{"compound": "bixbyite Y₂O₃", "system": "Cl_{O}, charge +1", "method": "DFT-r2SCAN", "remark": "such values missed their lab check, which had only other elements", "initial-state Y 3d core-level binding energy shift relative to the pristine crystal for an atom 2.5 Å from the defect center [eV]": 0.25, "Y 3d binding-energy shift from the defect-free crystal in the initial-state approximation (average of 2 atoms 2.6 Å from the defect center) [eV]": 0.45, "initial-state Y 3d core-level binding energy shift relative to the pristine crystal for an atom 2.8 Å from the defect center [eV]": 0.59}